Calculated properties

harmonic transition-state theory on rev-vdW-DF2 gives the reaction Ru(cymene)(chd)* → Ru(cymene)* + chd* on Ru(10-15) precovered with 5.9 NH per nm² (1.69 nm² cell, chd: 1,3-cyclohexadiene, cymene: p-cymene) (remark: this method missed its lab check on clean surfaces' barriers; the layer rearranges into a higher form than its reference, and a lower one may exist; an adsorbate's ring lies on the surface, and has nearly left its metal; an adsorbed state may be short-lived; the search may have missed a lower arrangement of the layer; may be too fast, as any rise to the separated fragments isn't counted) a log10 of the forward rate constant in s⁻¹ (200 °C) of 10.6, a log10 of the forward rate constant in s⁻¹ (300 °C) of 11.1 and a log10 of the forward rate constant in s⁻¹ (400 °C) of 11.4.

HSE06 hybrid DFT predicts that the P–vacancy complex (P_N–V_N) in wurtzite GaN (net spin moment: 1 μB for charge 0, 0 μB for charge -1) has a transition level above valence band (0/-1) of 2.84 eV and a transition level below conduction band (0/-1) of 0.37 eV.

rev-vdW-DF2 predicts that solid Cd2(C7H14NS2)4 (C7H14NS2 has SMILES CC(C)N(C(=S)[S-])C(C)C) (molecular crystal, SG P21/c, 2 f.u./primitive cell) has a mean Cd-S bond length of 2.649 Å, a shortest intermolecular S-H contact of 2.75 Å, a shortest intermolecular H-H contact of 2.11 Å, a shortest intermolecular S-C contact of 3.52 Å and a shortest intermolecular Cd-C contact of 4.00 Å.

HSE06 hybrid DFT gives N replacing O near the interface of an amorphous Al2O3 layer on amorphous InGaZnO4 (at a depth of 2.7 Å in amorphous InGaZnO4 from interface 2, with 1 Ga, 2 In and 1 Zn nearest neighbors) (remark: one site in one model; the glass itself may hold the carrier; the defect moves or rebonds away from this site; includes a wider rearrangement of the stack; not converged with the cell's size; an unsure charge correction; this method missed its lab check; includes rebonding) a mass-weighted displacement ΔQ between the charge states (+4/-1) of 44.6 amu^½ Å.

r2SCAN meta-GGA gives interstitial F at the Al-terminated θ-CuAl2(001)/N-terminated WC-type TaN(0001) coincidence interface (one solute per 1.08 nm² of interface, lattice-matched at 3:15 surface cells with a 15° twist, mismatch strain of 0.1% and -3.7% taken up by TaN) (remark: not checked against measurements; an idealized interface, with no sites tried inside the TaN; it's nearly two separate defects in one place) a segregation energy from an interstitial site in bulk CuAl2 (negative if bound) (most stable site) of -0.95 eV.

ωB97M-V/SMD//B3LYP-D4 with 12 explicit outer waters gives aqueous [CrO3(C2H4O2)] (tetrahedral, singlet, ligand bound by 1 carboxyl O, protonated at carboxyl O; ligand, in any protonation state: acetate) (remark: a species may have a lower form) a total intrinsic atomic orbital charge on the outer waters of -0.12 e.

HSE06 hybrid DFT predicts that Ir replacing Si (Ir_Si) in 4H-SiC (P6_3mc) (4H polytype, charge -2, spin 3/2, on the hexagonal site of Si, about C3v symmetry, nucleus: C with 4 Si at 1.87 to 1.90 Å, 4.8 Å from the atom with the most spin, mean of 3 alike) has a principal ¹³C hyperfine value (smallest in size) of 3.55 MHz, a principal ¹³C hyperfine value (middle in size) of 3.55 MHz, a principal ¹³C hyperfine value (largest in size) of 4.66 MHz and a core-polarization part of the isotropic ¹³C hyperfine coupling of -0.16 MHz.

optB86b-vdW gives a bilayer of α-In2Se3-type Al2Te3 (fourfold side down) on α-In2Se3-type Al2Te3 (fourfold side up) in AcBbA CbBaC stacking (sites lettered from the bottom, anions in capitals) (remark: not checked against measurements) a valence band maximum relative to the vacuum above of -5.664 eV and a conduction band minimum relative to the vacuum above of -4.892 eV.

r2SCAN meta-GGA gives interstitial B paired with Cu substituting for Mo in Mo (Im-3m) (108-site supercell, pair distance 1.87 Å, no shared host neighbors, B coordinated to 5 Mo) a shortest B-Mo distance of 2.09 Å.

r2SCAN meta-GGA gives an Au atom inserted into amorphous Ti37Al27C36 (initially placed in the largest voids and relaxed, averaged over sites) (remark: not checked against measurements; a learned potential made the glass; an estimate, as the glass settled further at some sites) a solution energy (against bulk Au) of -0.33 eV.

r2SCAN meta-GGA predicts that N replacing O near the interface of an amorphous SiO2 layer on amorphous InGaZnO4 (at a depth of 0.8 Å in amorphous InGaZnO4 from interface 1, with 1 Ga, 1 In and 1 Si nearest neighbors) (remark: one site in one model; includes a wider rearrangement of the stack; the same calculation in HSE06 missed its lab check) has an effective correlation energy U (charge 0) of 0.68 eV.

r²SCAN molecular dynamics gives a knocked-on hafnium atom in HfO2 (monoclinic baddeleyite, a < b < c, β = 99°, bonded to 7 O, 192-atom supercell at 0 K, recoil along [-0.66 0.46 -1], 10° from pointing at a bonded neighbour, impact parameter 0.4 Å to the O atom 2.2 Å ahead) a farthest excursion of the struck atom (after a recoil of 42.8 eV) of 3.01 Å, a farthest excursion of the struck atom (after a recoil of 51.4 eV) of 3.55 Å, a farthest excursion of the struck atom (after a recoil of 56.3 eV) of 3.87 Å and a farthest excursion of the struck atom (after a recoil of 61.6 eV) of 5.00 Å.